KAcRh4As4 (space group C2/m) by r²SCAN+rVV10 => mean atomic volume 20 A^3/atom
Ca2InN (space group Cmcm), (041) surface plane by r²SCAN+rVV10 => E_vac − E_F 3.1 eV
Hf3GeO8 (space group I-42m) by r2SCAN meta-GGA => theoretical electronic band gap 5.2 eV
BaSrZr2O6 (space group Fm-3m), (210) surface plane by r²SCAN+rVV10 => E_surf 1.6 J m-2